When silicon-site yttrium in C1 N4 Si2 (No. 41) is calculated with DD-RSH-CAM, the nearest-neighbour distance dNN of Y (neighbour: N), charge -1 is 2.17 Å and the Y displacement from the ideal lattice site, charge state -1 is 0.55 Å.